First-principles data

Task: estimate the DFT (PBEsol) result for Nb₂Ag (Fmmm, No. 69).
Answer: frequency of the lowest Γ-point optical mode (negative values denote imaginary frequencies) 73.26 cm⁻¹

Q: What does optB88-vdW give for ZrTaN2 (P-3m1)?
A: The frequency of the lowest Γ-point optical mode (negative values denote imaginary frequencies) is 144.6 cm⁻¹.

Q: What does DFT (PBEsol) give for Nb2Mn3Si (R-3m)?
A: The frequency of the lowest Γ-point optical mode (negative values denote imaginary frequencies) is 162.7 cm⁻¹.

Q: What does DFT (r2SCAN) give for Pd₃Cu₂Ge (Cmmm, No. 65)?
A: The frequency of the lowest Γ-point optical mode (negative values denote imaginary frequencies) is 85.53 cm⁻¹.

Q: What does DFT (r2SCAN) give for Rb₂AgAuSe₂ (P6̄m2, No. 187)?
A: The frequency of the lowest Γ-point optical mode (negative values denote imaginary frequencies) is 36.56 cm⁻¹.

Q: What does PET-OMat-S (machine-learned potential) give for HfTiCu (I4mm, No. 107) (+1.5% [100] uniaxial strain)?
A: The frequency of the lowest Γ-point optical mode (negative values denote imaginary frequencies) is 132.4 cm⁻¹.

Q: What does DFT (PBEsol) give for orthorhombic magnesium silicon nitride (+1.2% [100] uniaxial strain)?
A: The frequency of the lowest Γ-point optical mode (negative values denote imaginary frequencies) is 211.5 cm⁻¹, the average high-frequency dielectric constant is 4.422 and the polarization-averaged long-wavelength refractive index is 2.103.

Q: What does PET-OMAD-S (machine-learned potential) give for In₇P₄Sb₃ (R3m, No. 160)?
A: The frequency of the lowest Γ-point optical mode (negative values denote imaginary frequencies) is 22.78 cm⁻¹.

Task: estimate the hybrid DFT (HSE06) result for Ta₅V (Cmmm, No. 65).
Answer: frequency of the lowest Γ-point optical mode (negative values denote imaginary frequencies) 77.09 cm⁻¹

Q: What does DFT (r2SCAN) give for Lu10CuAu (I4/mmm) (+1.2% uniaxial strain along [001])?
A: The frequency of the lowest Γ-point optical mode (negative values denote imaginary frequencies) is 37.36 cm⁻¹.

Task: estimate the PET-OMat-S (machine-learned potential) result for MnP-type zirconium monotelluride.
Answer: frequency of the lowest Γ-point optical mode (negative values denote imaginary frequencies) 79.73 cm⁻¹

Task: estimate the DFT (r2SCAN) result for MgHgS₂ (C2/m, No. 12).
Answer: frequency of the lowest Γ-point optical mode (negative values denote imaginary frequencies) 41.05 cm⁻¹

Q: What does MACE-MPA-0 (machine-learned potential) give for Sr₃TiAl₂O₉ (P3̄m1, No. 164)?
A: The frequency of the lowest Γ-point optical mode (negative values denote imaginary frequencies) is 107.2 cm⁻¹.

Q: What does DFT (PBEsol) give for chalcopyrite cadmium tin arsenide ((110) in-plane biaxial strain of +1.6%, no out-of-plane cell relaxation)?
A: The frequency of the lowest Γ-point optical mode (negative values denote imaginary frequencies) is 43.96 cm⁻¹.

Task: estimate the DFT (r2SCAN) result for CuAl (Pnma, No. 62).
Answer: frequency of the lowest Γ-point optical mode (negative values denote imaginary frequencies) 42.72 cm⁻¹

Task: estimate the DFT (r2SCAN) result for LuNbGe₄ (Amm2, No. 38) (cell parameters taken from LuHfGe₄).
Answer: frequency of the lowest Γ-point optical mode (negative values denote imaginary frequencies) 76.99 cm⁻¹

Q: What does PET-MAD-S 1.6 (machine-learned potential) give for B₆P₂AsSb₃ (P3m1, No. 156) (under biaxial strain of -1.6% in the (101̄0) plane)?
A: The frequency of the lowest Γ-point optical mode (negative values denote imaginary frequencies) is 64.93 cm⁻¹.

Task: estimate the DFT (r2SCAN) result for MgYScAu₂ (I4̄m2, No. 119).
Answer: frequency of the lowest Γ-point optical mode (negative values denote imaginary frequencies) 68.00 cm⁻¹

Q: What does DFT (PBEsol) give for BaMg₂O₃ (Immm, No. 71)?
A: The frequency of the lowest Γ-point optical mode (negative values denote imaginary frequencies) is 103.1 cm⁻¹, the average high-frequency dielectric constant is 3.874 and the polarization-averaged long-wavelength refractive index is 1.968.

Task: estimate the CHGNet 0.3.0 (machine-learned potential) result for CeFeGe3 (I4mm) (+2% uniaxial strain along [001], other dimensions held).
Answer: frequency of the lowest Γ-point optical mode (negative values denote imaginary frequencies) 42.94 cm⁻¹

Q: What does DFT (PBEsol) give for HfTiAg₂ (P4mm, No. 99)?
A: The frequency of the lowest Γ-point optical mode (negative values denote imaginary frequencies) is 122.0 cm⁻¹.

Q: What does DFT (PBEsol) give for WVN (P3m1)?
A: The frequency of the lowest Γ-point optical mode (negative values denote imaginary frequencies) is 144.8 cm⁻¹, the ρab (phonon-limited, 300 K) is 23.64 μΩ·cm, the phonon-limited resistivity along the c axis at 300 K is 18.26 μΩ·cm, the electron-phonon coupling constant λ is 0.941 and the electronic mean free path ℓ at 300 K is 2.784 nm.

Q: What does DFT (r2SCAN) give for Co₃PtN (Pm3̄m, No. 221) (under biaxial strain of +2% in the (001) plane)?
A: The frequency of the lowest Γ-point optical mode (negative values denote imaginary frequencies) is 119.7 cm⁻¹.

Task: estimate the DFT (PBEsol) result for ringwoodite (magnesium orthosilicate).
Answer: frequency of the lowest Γ-point optical mode (negative values denote imaginary frequencies) 201.7 cm⁻¹, average high-frequency dielectric constant 3.059, polarization-averaged long-wavelength refractive index 1.749 and birefringence (ne − no) 0.000
As measured, Mg2SiO4 (forsterite, Pnma) has a size of the birefringence of 0.035 (at 589 nm). As measured, Mg2SiO4 (olivine) has a refractive index of 1.651 (at 589 nm, mean index).

Task: estimate the rVV10 result for NbS2F2 (P-1) (at 4 GPa).
Answer: frequency of the lowest Γ-point optical mode (negative values denote imaginary frequencies) 126.9 cm⁻¹

Task: estimate the r2SCAN+D3(BJ) result for PbBrI (R3̄m, No. 166) (pressurized to 2 GPa).
Answer: frequency of the lowest Γ-point optical mode (negative values denote imaginary frequencies) 24.15 cm⁻¹

Q: What does DFT (PBEsol) give for TaNiSb (P63/mmc)?
A: The frequency of the lowest Γ-point optical mode (negative values denote imaginary frequencies) is 40.53 cm⁻¹.

Task: estimate the SevenNet-l3i5 (machine-learned potential) result for WTiSi₃C₅ (P3m1, No. 156) (-1.6% [112̄0] uniaxial strain).
Answer: frequency of the lowest Γ-point optical mode (negative values denote imaginary frequencies) 53.36 cm⁻¹

Task: estimate the PET-MAD-S 1.6 (machine-learned potential) result for Ga₄AlAs₃Sb₂ (R3m, No. 160).
Answer: frequency of the lowest Γ-point optical mode (negative values denote imaginary frequencies) 40.22 cm⁻¹

Q: What does DFT (PBEsol) give for NbRuCu (P63/mmc)?
A: The frequency of the lowest Γ-point optical mode (negative values denote imaginary frequencies) is 54.57 cm⁻¹.

Task: estimate the DFT (r2SCAN) result for B₂Al₄P₃As₃ (P3m1, No. 156).
Answer: frequency of the lowest Γ-point optical mode (negative values denote imaginary frequencies) 51.58 cm⁻¹

Task: estimate the SevenNet-0 (machine-learned potential) result for Al₈P₄As₃Sb (P3m1, No. 156) (-0.75% [112̄0] uniaxial strain).
Answer: frequency of the lowest Γ-point optical mode (negative values denote imaginary frequencies) 32.64 cm⁻¹